DFT results

clean (0001) surface of ruthenium, surface Ru atom (bonded to 9 Ru, and to F of the adsorbate; level with the adsorbate-free surface's top heavy atom) beside intact adsorbed CF2, surface coverage 0.99 nm⁻²; RPBE ΔSCF on r²SCAN+rVV10 geometries (remark: its lab check passed, but had no case like this); Ru 3d5/2 binding energy (referenced to the Fermi level, calibrated to one measured line) 279.68 eV; binding energy offset of the ruthenium 3d5/2 photoemission peak from the substrate's own peak -0.31 eV